DFT results

We ran r2SCAN ΔSCF on r2SCAN+rVV10 geometries on a surface Cu atom (bonded to 9 Cu, and to B and Br of the adsorbate; 0.1 Å above the adsorbate-free surface's top heavy atom; one of 3 alike) beside intact adsorbed BBr3 on bare Cu(111) (coverage 1.14 per nm²) (remark: its lab check passed, but had no case like this; at best metastable, as a reacted form is lower) and found that its BE(Cu 2p3/2) relative to the Fermi edge with single-line experimental calibration is 932.89 eV, its ΔBE(Cu 2p3/2) vs. the substrate peak is 0.09 eV, its ΔBE_initial(Cu 2p3/2) vs. substrate peak is 0.12 eV and its ΔBE_final(Cu 2p3/2) vs. substrate peak is -0.03 eV.